Ta at the Σ11 STGB (boundary plane (113), tilt axis [11̄0]) in fcc Ir, occupying Ir lattice sites, 2.72 solutes per nm²
functional: r2SCAN meta-GGA
shortest Ta-Ir distance: 2.70 Å
Bader charge of the Ta solute: 1.77 e
expansion normal to the boundary, relative to the clean one: 0.05 Å

Ru(0001) with 4.0 F per nm² on its terrace, etch step *RuO2F + *F → RuO2F2(g) (the Ru is an adatom, and takes F from the terrace), 1.01 nm² cell
functional: rev-vdW-DF2//r²SCAN+rVV10
remark: not checked against measurements; its electronic state is in doubt; the path was followed in a higher electronic state
reaction energy (to the adsorbed products, before desorption): 0.54 eV
desorption energy of the gaseous product: 4.44 eV

GaInZnO₄ [R3m, #160], substitutional arsenic impurity at the gallium site, 1 × 10²⁰ neutral defects per cm³, ordered configuration, averaged over crystal directions
functional: HSE06 (partly with r²SCAN force constants) + T-matrix and Boltzmann transport
remark: the same calculation in r2SCAN missed its lab check; the real, disordered material conducts heat much less well
lattice thermal conductivity at 200 K: 26.6 W/(m K)
lattice thermal conductivity at 400 K: 13.1 W/(m K)
lattice thermal conductivity at 600 K: 8.87 W/(m K)

Cl-terminated Si(100)-(2×1) (one Cl per dimer atom), C atom (in CH3; bonded to 3 H, and to Si of the surface) of reacted GaMe3 (split into C2H6ClGa (with Cl from the slab, with no bond to the surface) and CH3 (on Si)), at a coverage of 0.85/nm²
functional: r²SCAN on r²SCAN+rVV10 geometries
remark: other products may be lower
Bader charge of C (ground state): -0.79 e
Bader charge of C (with the core hole, counting its charge): -1.48 e
adsorbate's gain of Bader electrons with the core hole (which overstates the charge transfer): 0.31

P at the Σ11 (332)[1-10] symmetric tilt grain boundary in bcc Mo, most stable site, one solute atom per 0.93 nm²
functional: r2SCAN meta-GGA
shortest P-Mo distance from the solute: 2.29 Å
Bader charge of the P solute: -1.11 e
Voronoi volume of the P solute: 13.1 Å³

TaF5 adsorbed on bare NiSi(010), in the setting Pnma, whose b is the shortest axis, coverage 0.89 per nm², intact
functional: r²SCAN+rVV10
remark: partly dissociated, with a bond stretched by over 18%; the thin slab distorts; at best metastable, as a reacted form is lower in r2SCAN+rVV10
shortest bond from adsorbate Ta to surface Ni: 2.53 Å
shortest bond from adsorbate F to surface Ni: 2.21 Å
shortest bond from adsorbate F to surface Si: 1.71 Å
largest change in Ta-F bond length on adsorption: 0.378 Å

amorphous HfO2 with 6.7 OH per nm², reaction O-[C5H13O2Si]* + Hf(OtBu)4 → O-Hf(OtBu)3* + [C5H13O2Si]OtBu* (Hf(OtBu)4 = tetrakis(tert-butoxo)hafnium) at a full inhibitor layer of trimethoxy(propyl)silane (bound by Si(nPr)(OMe)3 + H* → SiC5H13O2* + CH4O; 2.5 per nm²), 1.19 nm² cell, gas at 10 Pa
functional: transition-state theory on optB88-vdW//r²SCAN+rVV10
remark: not checked against measurements; a higher saddle may lie on the way; an unconfirmed saddle; crowded by its periodic images; one patch of a glass that a learned potential made; with estimated vibrations
Arrhenius activation energy of the reaction from the adsorbed state (250 °C): 3.13 eV
log10 of the rate constant of the reaction from the adsorbed state in s⁻¹ (250 °C): -21.4
log10 of the forward rate per site in s⁻¹, ignoring the reverse reaction (250 °C): -27.0

(0001) surface of α-quartz (SiO₂) with 9.7 geminal silanol groups per nm², surface Si atom (bonded to 4 O; 1.0 Å below the surface's top heavy atom; one of 7 alike)
functional: r²SCAN+rVV10
shortest bond length Si-O: 1.62 Å
longest bond length Si-O: 1.64 Å